Calculated properties

Calculations on CrF6La in R-3m, no. 166 with r2SCAN+U shifted to the HSE06 gap yield a RI (long-wavelength limit) of 1.62, a high-frequency dielectric constant of 2.63, a refractive index at 589 nm of 1.63, a Δn (long-wavelength limit) of 0.035, a Δn(589 nm) of 0.037 and a reciprocal dispersive power of 71. With r2SCAN shifted to the HSE06 gap, we obtain for Ge2O7Pb2Tl2 in P-3m1, no. 164 a RI (long-wavelength limit) of 2.09, a high-frequency dielectric constant of 4.37, a refractive index at 589 nm of 2.17, a Δn (long-wavelength limit) of 0.012, a Δn(589 nm) of 0.015 and a reciprocal dispersive power of 19. With r2SCAN shifted to the HSE06 gap, we obtain for NaO6OsY2 in P21/c, no. 14 a RI (long-wavelength limit) of 2.11, a high-frequency dielectric constant of 4.44, a refractive index at 589 nm of 2.19, a Δn (long-wavelength limit) of 0.056, a Δn(589 nm) of 0.065 and a reciprocal dispersive power of 13. With r2SCAN+rVV10 shifted to the HSE06 gap, we obtain for K2MnS2 in Ibam a RI (long-wavelength limit) of 1.96, a high-frequency dielectric constant of 3.85, a refractive index at 589 nm of 2.04, a Δn (long-wavelength limit) of 0.116, a Δn(589 nm) of 0.142 and a reciprocal dispersive power of 16. Calculations on Bi2Na3NpS6 in C2/m, no. 12 with r2SCAN shifted to the HSE06 gap yield a RI (long-wavelength limit) of 2.55, a high-frequency dielectric constant of 6.52, a refractive index at 589 nm of 2.74, a Δn (long-wavelength limit) of 0.164, a Δn(589 nm) of 0.209 and a photon energy at which the direct absorption coefficient reaches 1 μm⁻¹ of 2.65 eV. Calculations on C12H10Cl2N2 in P21/c, no. 14 with r2SCAN+rVV10 shifted to the HSE06 gap yield a RI (long-wavelength limit) of 1.85, a high-frequency dielectric constant of 3.41, a refractive index at 589 nm of 1.91, a Δn (long-wavelength limit) of 0.293, a Δn(589 nm) of 0.353 and a reciprocal dispersive power of 18. With r2SCAN+rVV10 shifted to the HSE06 gap, we obtain for CaCl3H in P21/c, no. 14 a RI (long-wavelength limit) of 1.74, a high-frequency dielectric constant of 3.04, a refractive index at 589 nm of 1.77, a Δn (long-wavelength limit) of 0.175, a Δn(589 nm) of 0.186 and a reciprocal dispersive power of 46. With r2SCAN shifted to the HSE06 gap+SOC, we obtain for BBiS4Sn in P21, no. 4 a RI (long-wavelength limit) of 2.87, a high-frequency dielectric constant of 8.26, a refractive index at 589 nm of 3.35, a Δn (long-wavelength limit) of 0.319, a Δn(589 nm) of 0.515 and a photon energy at which the direct absorption coefficient reaches 1 μm⁻¹ of 2.04 eV. With r2SCAN shifted to the HSE06 gap, we obtain for Cd2O4Pb in Pbam, no. 55 a RI (long-wavelength limit) of 2.28, a high-frequency dielectric constant of 5.22, a refractive index at 589 nm of 2.57, a Δn (long-wavelength limit) of 0.037, a Δn(589 nm) of 0.121 and a photon energy at which the direct absorption coefficient reaches 1 μm⁻¹ of 1.90 eV. With r2SCAN+rVV10 shifted to the HSE06 gap, we obtain for NaAcCl4 in I41/amd a RI (long-wavelength limit) of 1.74, a high-frequency dielectric constant of 3.02, a refractive index at 589 nm of 1.76, a Δn (long-wavelength limit) of 0.004, a Δn(589 nm) of 0.004 and a reciprocal dispersive power of 45. Calculations on HRbSi in P21/m, no. 11 with r2SCAN+rVV10 shifted to the HSE06 gap yield a RI (long-wavelength limit) of 2.55, a high-frequency dielectric constant of 6.49, a refractive index at 589 nm of 3.24, a Δn (long-wavelength limit) of 0.742, a Δn(589 nm) of 1.934 and a photon energy at which the direct absorption coefficient reaches 1 μm⁻¹ of 1.45 eV. Calculations on AuCl6InRb in C2, no. 5 with r2SCAN+rVV10 shifted to the HSE06 gap yield a RI (long-wavelength limit) of 1.80, a high-frequency dielectric constant of 3.25, a refractive index at 589 nm of 1.83, a Δn (long-wavelength limit) of 0.176, a Δn(589 nm) of 0.158 and a photon energy at which the direct absorption coefficient reaches 1 μm⁻¹ of 1.85 eV. With r2SCAN shifted to the HSE06 gap, we obtain for AcNaO6Ti2 in Imm2, no. 44 a RI (long-wavelength limit) of 2.23, a high-frequency dielectric constant of 4.98, a refractive index at 589 nm of 2.32, a Δn (long-wavelength limit) of 0.014, a Δn(589 nm) of 0.019 and a reciprocal dispersive power of 19. Calculations on C8H5NOS2 in Pna21, no. 33 with r2SCAN+rVV10 shifted to the HSE06 gap yield a RI (long-wavelength limit) of 1.98, a high-frequency dielectric constant of 3.90, a refractive index at 589 nm of 2.07, a Δn (long-wavelength limit) of 0.147, a Δn(589 nm) of 0.137 and a reciprocal dispersive power of 12. Calculations on CuH2Rb in Fd-3m, no. 227 with r2SCAN shifted to the HSE06 gap yield a RI (long-wavelength limit) of 2.06, a high-frequency dielectric constant of 4.26, a refractive index at 589 nm of 2.16, a reciprocal dispersive power of 15, a photon energy at which the direct absorption coefficient reaches 1 μm⁻¹ of 3.77 eV and a calculated optical absorption onset relative to E_g of 0.14 eV. With r2SCAN+rVV10 shifted to the HSE06 gap, we obtain for C10H21Cl2N3OPt in P-1, no. 2 a RI (long-wavelength limit) of 1.71, a high-frequency dielectric constant of 2.91, a refractive index at 589 nm of 1.73, a Δn (long-wavelength limit) of 0.080, a Δn(589 nm) of 0.087 and a reciprocal dispersive power of 45. Calculations on K3SbTe6Y2 in C2/m, no. 12 with r2SCAN+rVV10 shifted to the HSE06 gap yield a RI (long-wavelength limit) of 2.77, a high-frequency dielectric constant of 7.68, a refractive index at 589 nm of 3.28, a Δn (long-wavelength limit) of 0.274, a Δn(589 nm) of 0.568 and a photon energy at which the direct absorption coefficient reaches 1 μm⁻¹ of 2.57 eV. Calculations on NaAc2TaS6 in R-3 with r2SCAN+rVV10 shifted to the HSE06 gap yield a RI (long-wavelength limit) of 2.72, a high-frequency dielectric constant of 7.40, a refractive index at 589 nm of 3.31, a Δn (long-wavelength limit) of 0.051, a Δn(589 nm) of 0.456 and a photon energy at which the direct absorption coefficient reaches 1 μm⁻¹ of 2.13 eV. Calculations on B1 calcium telluride with r2SCAN shifted to the HSE06 gap+SOC yield a RI (long-wavelength limit) of 2.41, a high-frequency dielectric constant of 5.83, a refractive index at 589 nm of 2.59, a photon energy at which the direct absorption coefficient reaches 1 μm⁻¹ of 3.28 eV, a calculated optical absorption onset relative to E_g of 1.27 eV and a photon energy at which the direct absorption coefficient reaches 10 μm⁻¹ of 3.45 eV. Calculations on Ba4O9Pt3 in P1, no. 1 with r2SCAN shifted to the HSE06 gap yield a RI (long-wavelength limit) of 2.19, a high-frequency dielectric constant of 4.82, a refractive index at 589 nm of 2.27, a Δn (long-wavelength limit) of 0.181, a Δn(589 nm) of 0.211 and a reciprocal dispersive power of 22. Calculations on (NH4)2PdCl6 in Fm-3m with r2SCAN+rVV10 shifted to the HSE06 gap yield a RI (long-wavelength limit) of 2.10, a high-frequency dielectric constant of 4.39, a refractive index at 589 nm of 2.31, a photon energy at which the direct absorption coefficient reaches 1 μm⁻¹ of 2.73 eV, a calculated optical absorption onset relative to E_g of 0.60 eV and a photon energy at which the direct absorption coefficient reaches 10 μm⁻¹ of 2.87 eV. With r2SCAN shifted to the HSE06 gap, we obtain for NpO4Sr2 in Pbam, no. 55 a RI (long-wavelength limit) of 1.93, a high-frequency dielectric constant of 3.72, a refractive index at 589 nm of 1.98, a Δn (long-wavelength limit) of 0.117, a Δn(589 nm) of 0.163 and a reciprocal dispersive power of 22. Calculations on Be2F5Na in C2, no. 5 with r2SCAN shifted to the HSE06 gap yield a RI (long-wavelength limit) of 1.30, a high-frequency dielectric constant of 1.70, a refractive index at 589 nm of 1.31, a Δn (long-wavelength limit) of 0.007, a Δn(589 nm) of 0.007 and a reciprocal dispersive power of 130. With r2SCAN shifted to the HSE06 gap, we obtain for CeAg2ZnF8 in P-1 a RI (long-wavelength limit) of 1.86, a high-frequency dielectric constant of 3.47, a refractive index at 589 nm of 2.22, a Δn (long-wavelength limit) of 0.183, a Δn(589 nm) of 0.629 and a photon energy at which the direct absorption coefficient reaches 1 μm⁻¹ of 1.98 eV. Calculations on ordered TlI0.4Cl0.6 in C2/m, no. 12 with r2SCAN+rVV10 shifted to the HSE06 gap yield a RI (long-wavelength limit) of 2.22, a high-frequency dielectric constant of 4.95, a refractive index at 589 nm of 2.36, a Δn (long-wavelength limit) of 0.028, a Δn(589 nm) of 0.035 and a photon energy at which the direct absorption coefficient reaches 1 μm⁻¹ of 2.83 eV. Calculations on BiNpRb2S4 in P2/m, no. 10 with r2SCAN+rVV10 shifted to the HSE06 gap yield a RI (long-wavelength limit) of 2.41, a high-frequency dielectric constant of 5.82, a refractive index at 589 nm of 2.65, a Δn (long-wavelength limit) of 0.225, a Δn(589 nm) of 0.400 and a photon energy at which the direct absorption coefficient reaches 1 μm⁻¹ of 2.00 eV. Calculations on RbAgTiCl6 in P312 with r2SCAN+rVV10 shifted to the HSE06 gap yield a RI (long-wavelength limit) of 1.87, a high-frequency dielectric constant of 3.50, a refractive index at 589 nm of 2.03, a Δn (long-wavelength limit) of 0.101, a Δn(589 nm) of 0.223 and a photon energy at which the direct absorption coefficient reaches 1 μm⁻¹ of 2.53 eV. Calculations on BaCaF6Mg in P-31c, no. 163 with r2SCAN shifted to the HSE06 gap yield a RI (long-wavelength limit) of 1.41, a high-frequency dielectric constant of 2.00, a refractive index at 589 nm of 1.42, a Δn (long-wavelength limit) of 0.008, a Δn(589 nm) of 0.008 and a reciprocal dispersive power of 99. Calculations on CrF5In2 in P-1, no. 2 with r2SCAN+U shifted to the HSE06 gap yield a RI (long-wavelength limit) of 2.07, a high-frequency dielectric constant of 4.29, a refractive index at 589 nm of 2.24, a Δn (long-wavelength limit) of 0.244, a Δn(589 nm) of 0.356 and a photon energy at which the direct absorption coefficient reaches 1 μm⁻¹ of 1.80 eV. With r2SCAN+U shifted to the HSE06 gap, we obtain for AcCoNaO4 in P21/m, no. 11 a RI (long-wavelength limit) of 1.86, a high-frequency dielectric constant of 3.45, a refractive index at 589 nm of 1.94, a Δn (long-wavelength limit) of 0.106, a Δn(589 nm) of 0.130 and a reciprocal dispersive power of 12. Calculations on LuAg5F8 in I-4 with r2SCAN shifted to the HSE06 gap yield a RI (long-wavelength limit) of 1.80, a high-frequency dielectric constant of 3.25, a refractive index at 589 nm of 1.84, a Δn (long-wavelength limit) of 0.005, a Δn(589 nm) of 0.010 and a photon energy at which the direct absorption coefficient reaches 1 μm⁻¹ of 3.21 eV. Calculations on CaCuSe2TeY in Cmcm, no. 63 with r2SCAN+rVV10 shifted to the HSE06 gap yield a RI (long-wavelength limit) of 2.69, a high-frequency dielectric constant of 7.25, a refractive index at 589 nm of 2.97, a Δn (long-wavelength limit) of 0.070, a Δn(589 nm) of 0.083 and a photon energy at which the direct absorption coefficient reaches 1 μm⁻¹ of 2.32 eV.